Calculated properties

formula & symmetry & system & functional & remark & result \\
\hline
monoclinic ordered Cd$_{0.25}$Hg$_{0.75}$S$_{0.25}$Se$_{0.25}$Te$_{0.5}$ & Cm & - & Stillinger-Weber (force field) & - & volume 29.9 Å³ per atom \\
trigonal Mn$_2$SnNi$_9$ & P$\bar{3}$m1 & - & PBEsol+SOC & - & magnetic moment 0.80 μB per atom \\
tetragonal AgCuIn$_2$Te$_4$ & I$\bar{4}$2m & +2% biaxial strain in (001), no Poisson relaxation & B3LYP & - & calculated smallest direct gap 0.799 eV \\
monoclinic RuBiSe & P2$_1$/c & - & r2SCAN+D3(BJ)-ATM & - & calculated smallest direct gap 0.675 eV \\
rhombohedral In$_4$AlN$_2$P$_3$ & R3m & - & LDA & - & calculated band gap 0.00 eV \\
rhombohedral MnVF$_6$ & R$\bar{3}$ & - & HSE06 & doubtful: it relaxed to a cell whose proportions differ from the given one's by over 8% & calculated band gap 2.76 eV \\
TiAuZnAl & Pmmm & - & GGA-PBEsol & - & density of states within about 0.2 eV of the Fermi level 0.549 states/eV per atom; mean Fermi velocity 4.471 10⁵ m/s \\
orthorhombic InGaS$_3$ & Cmc2$_1$ & - & r2SCAN+D3(BJ) & - & longest distance from S to its first shell of neighbours 2.675 Å \\
monoclinic AgCuZn$_4$ & C2/m & - & r2SCAN+D3(BJ)-ATM & - & density of states within about 0.2 eV of the Fermi level 0.200 states/eV per atom \\
hexagonal CsY$_2$TlSe$_4$ & P$\bar{6}$m2 & uniaxially strained by +0.5% along [0001] & HSE06 & - & calculated band gap 2.36 eV \\
monoclinic ordered Mg$_{0.25}$Hg$_{0.25}$Zn$_{0.5}$Te$_{0.5}$Se$_{0.5}$ & C2 & - & r²SCAN & - & hole mass (harmonic mean over directions) 0.300 m_e; highest zone-centre vibration of the computed cell 296.5 cm⁻¹; energy of mixing from MgHgZn2Se4 and MgHgZn2Te4 in the I-42m structure 9.778 meV/atom \\
MgAg2PbS4 & P-42m & - & r²SCAN & doubtful & mean lattice thermal conductivity at 300 K 0.959 W/(m K); lattice thermal conductivity along the c axis at 300 K 0.876 W/(m K); mean lattice thermal conductivity at 300 K with a single isotope of each element 0.963 W/(m K) \\